Simulation summary

Sn2Ge4Se2TeS3 [#8]; optB86b-vdW (remark: doubtful: it includes the strain energy of another functional's geometry); excess enthalpy over a mechanical mixture of P3m1 SnGe2SeTe2 and P3m1 SnGe2SeS2 18.90 meV per atom